Computed values

Calculations on the surface reaction CH2CHCHCH* + O* ⟶ CH2CHCCH* + OH* on the Ru(10-15) slab with optB88-vdW//rev-vdW-DF2 (remark: the same calculation in rev-vdW-DF2 missed its lab check) yield an activation energy relative to the separately adsorbed reactants of 1.53 eV.
Calculations on HBr(ads) + O(ads) → OH(ads) + Br(ads) on Si-terminated Mo5Si3(110) with r²SCAN+rVV10//rev-vdW-DF2 (remark: the same calculation in rev-vdW-DF2 missed its lab check) yield an activation energy relative to the separately adsorbed reactants of 0.05 eV.